DFT results

| compound | symmetry | functional | largest lasting moment of a d shell in the paramagnet [μB] | largest instantaneous moment of a d shell [μB] | mass enhancement of the quasiparticles |
|---|---|---|---|---|---|
| Cr$_2$W | Fmmm | PBEsol+DMFT | 0.091 | 1.899 | 1.189 |